DFT results

B19 WIr (space group Pmma) was studied in DFT (PBEsol), where its ΔH_f equals -0.32 eV/atom.

C2N2S (space group Cmce) was studied in mTASK, where its directionally averaged hole effective mass (harmonic mean) equals 2.243 m_e.

Within PET-OMat-S (machine-learned potential), LuN3W (space group R3c) is found to have a ΔH_f of -1.07 eV/atom.

Within rev-vdW-DF2, LiMgPdSn (space group P4/nmm) (remark: doubtful: it includes the strain energy of another functional's geometry) is found to have a relative energy E_rel (reference: F-43m ordering) of 34.33 meV/atom.

Within HSE06 hybrid DFT, Al3Ga3Ir2Rh4 (space group Pmmm) (+1.6% uniaxial strain parallel to [100]) is found to have a V/N of 13.4 Å^3/atom.

BaMnO4Pb (space group I4mm) was studied in mBJ, where its max. atomic spin moment m_s equals 2.486 Bohr magnetons.

Within MACE-MPA-0 (machine-learned potential), BaBiLi (space group P6_3/mmc) (remark: without LO-TO splitting) is found to have a highest Γ-point phonon frequency of 286 1/cm.

F4La2SrTe2 (space group I4/mmm) was studied in SevenNet-0+D3(BJ) (machine-learned potential) (remark: without LO-TO splitting), where its highest Γ-point phonon frequency equals 301 1/cm.